First-principles data

[DFT-LDA] WTaN2 (space group P-6): average DOS within approximately ±0.4 eV of the Fermi level = 0.475 states/eV per atom
[DFT (r2SCAN)] ordered Co2Si0.75Ge0.25 (space group Pm), spins alternating (010) planes: average DOS within approximately ±0.4 eV of the Fermi level = 0.735 states/eV per atom, spin polarisation of the electronic states near the Fermi level = -0.78 %, maximum local spin moment = 1.194 μB
[BLYP] cubic perovskite FeBaO3, spins alternating (110) planes: average DOS within approximately ±0.4 eV of the Fermi level = 0.284 states/eV per atom, maximum local spin moment = 3.093 μB, relative energy vs. the run started from ferromagnetic order = 97.93 meV per Fe atom
[DFT (PBE)] La3Ir8Ag (space group R3m), +1.5% biaxial strain in the (0001) plane: average DOS within approximately ±0.4 eV of the Fermi level = 0.776 states/eV per atom
[LAK] Zn9Co2K (space group P6/mmm), at 6 GPa: average DOS within approximately ±0.4 eV of the Fermi level = 0.592 states/eV per atom
[DFT (r2SCAN)] ordered WGe0.5Si1.5 (space group Pm): average DOS within approximately ±0.4 eV of the Fermi level = 0.120 states/eV per atom
[DFT (PBEsol)] Hf2Si4CGe5 (space group P3m1): average DOS within approximately ±0.4 eV of the Fermi level = 0.548 states/eV per atom
[LDA (VWN)] Mo3Nb2HfN6 (space group P-6m2), P-6m2 order with 17% unlike pairs: average DOS within approximately ±0.4 eV of the Fermi level = 0.470 states/eV per atom